Simulation summary

Calculations on Ga2Zn in C2/m, #12 with LDA yield a theoretical E_gap of 0.00 eV.

Calculations on NaRbTe in F-43m with WC yield a theoretical E_gap of 1.98 eV.